Q: What does transition-state theory on optB88-vdW//r2SCAN+rVV10 give for H2 adsorbed on a full inhibitor layer of methanesulfonic acid (bound by MeSO3H + NH2* → CH3SO3* + NH3; 3.4 per nm²) on amorphous Si3N4 with 4.3×10¹⁴ cm⁻² NH2 and 4.3×10¹⁴ cm⁻² NH (simulation cell cross-section 1.16 nm²) (remark: r2SCAN+rVV10 missed its lab check on layers' densities and losses; one patch of a glass that a learned potential made; the slab has a lower form)?
A: The Arrhenius activation energy of molecular desorption at 250 °C is 0.00 eV, the log10 of the first-order rate constant for molecular desorption in s⁻¹ at 150 °C is 12.6, the log10 of the first-order rate constant for molecular desorption in s⁻¹ at 250 °C is 12.6, the log10 of the first-order rate constant for molecular desorption in s⁻¹ at 350 °C is 12.6 and the log10 of the first-order rate constant for molecular desorption in s⁻¹ at 450 °C is 12.5.

Q: What does transition-state theory on optB88-vdW//r2SCAN+rVV10 give for butanethiol adsorbed on (0001) surface of ruthenium with all fcc hollow sites occupied by hydrogen atoms (simulation cell cross-section 1.01 nm²) (remark: not checked against measurements)?
A: The Arrhenius activation energy of molecular desorption at 250 °C is 0.59 eV, the log10 of the first-order rate constant for molecular desorption in s⁻¹ at 150 °C is 9.9, the log10 of the first-order rate constant for molecular desorption in s⁻¹ at 250 °C is 11.2, the log10 of the first-order rate constant for molecular desorption in s⁻¹ at 350 °C is 12.1 and the log10 of the first-order rate constant for molecular desorption in s⁻¹ at 450 °C is 12.7.

Q: What does transition-state theory on r2SCAN+rVV10 give for HfCl4 adsorbed on a full inhibitor layer of ethanol (bound by EtOH + OH* → C2H5O* + H2O; 5.9 per nm²), less one molecule per cell, on a-HfO2 (6.7 OH/nm²) (simulation cell cross-section 1.19 nm²) (remark: not checked against measurements; it binds more strongly between the inhibitors; one patch of a glass that a learned potential made; rates may be too high at low temperature; with estimated vibrations)?
A: The Arrhenius activation energy of molecular desorption at 250 °C is 0.47 eV, the base-10 logarithm of the Arrhenius A factor for non-dissociative desorption in s⁻¹ at 250 °C is 16.5, the log10 of the first-order rate constant for molecular desorption in s⁻¹ at 150 °C is 10.9, the log10 of the first-order rate constant for molecular desorption in s⁻¹ at 250 °C is 12.0 and the log10 of the first-order rate constant for molecular desorption in s⁻¹ at 350 °C is 12.7.

Q: What does transition-state theory on r2SCAN+rVV10 give for Ge2H6 adsorbed on dried amorphous SiO2 surface exposing strained Si sites (free OH density 1.4 nm⁻²) (simulation cell cross-section 1.45 nm²) (remark: not checked against measurements; one patch of a glass that a learned potential made; the slab has a lower form)?
A: The Arrhenius activation energy of molecular desorption at 250 °C is 0.41 eV, the base-10 logarithm of the Arrhenius A factor for non-dissociative desorption in s⁻¹ at 250 °C is 16.0, the log10 of the first-order rate constant for molecular desorption in s⁻¹ at 150 °C is 11.1, the log10 of the first-order rate constant for molecular desorption in s⁻¹ at 250 °C is 12.0, the log10 of the first-order rate constant for molecular desorption in s⁻¹ at 350 °C is 12.6 and the log10 of the first-order rate constant for molecular desorption in s⁻¹ at 450 °C is 13.1.

Q: What does transition-state theory on r2SCAN+rVV10 give for MoCl5 adsorbed on a full inhibitor layer of pentanenitrile (bound by BuCN → C5H8N* + ½ H2; 2.6 per nm²), less one molecule per cell, on bare Mo(110) (1.54 nm² cell) (remark: not checked against measurements; with estimated vibrations)?
A: The Arrhenius activation energy of molecular desorption at 400 °C is 5.99 eV, the base-10 logarithm of the Arrhenius A factor for non-dissociative desorption in s⁻¹ at 400 °C is 18.1, the log10 of the first-order rate constant for molecular desorption in s⁻¹ at 250 °C is -39.7, the log10 of the first-order rate constant for molecular desorption in s⁻¹ at 400 °C is -26.8 and the log10 of the first-order rate constant for molecular desorption in s⁻¹ at 550 °C is -18.6.

Q: What does transition-state theory on optB88-vdW//r2SCAN+rVV10 give for bis(tert-butylimido)bis(dimethylamido)molybdenum adsorbed on a full inhibitor layer of trimethoxy(propyl)silane (bound by Si(nPr)(OMe)3 → SiC5H13O2* + CH2O* + ½ H2; 2.0 per nm²), less one molecule per cell, on clean W(110) surface (simulation cell cross-section 1.48 nm²) (remark: not checked against measurements; the reference layer relaxed to a lower form; with estimated vibrations)?
A: The Arrhenius activation energy of molecular desorption at 250 °C is 1.73 eV, the log10 of the first-order rate constant for molecular desorption in s⁻¹ at 150 °C is 2.9, the log10 of the first-order rate constant for molecular desorption in s⁻¹ at 250 °C is 6.9 and the log10 of the first-order rate constant for molecular desorption in s⁻¹ at 350 °C is 9.5.

Task: estimate the transition-state theory on HSE06-D3(BJ)//r2SCAN+rVV10 result for benzenethiol adsorbed on a-Al2O3 (7.2 OH/nm²) (simulation cell cross-section 1.11 nm²) (remark: not checked against measurements; one patch of a glass that a learned potential made; the slab has a lower form).
Answer: Arrhenius activation energy of molecular desorption at 250 °C 1.09 eV, log10 of the first-order rate constant for molecular desorption in s⁻¹ at 150 °C 4.5, log10 of the first-order rate constant for molecular desorption in s⁻¹ at 250 °C 7.0, log10 of the first-order rate constant for molecular desorption in s⁻¹ at 350 °C 8.7 and log10 of the first-order rate constant for molecular desorption in s⁻¹ at 450 °C 9.9